Computed values

HSE06//r2SCAN+rVV10 run on rearranged OH-bearing amorphous Al2O3 surface at an adsorbed HF coverage of 5.4 nm⁻², removal of one surface atom as H2O(g), surface area of 1.11 nm² per cell (remark: not checked against measurements; a rebuilt layer, which a real surface needn't reach; an upper bound; one patch of a glass that a learned potential made) finished: energy of removal at the most favourable site found, using surface ligands where any are needed = 0.79 eV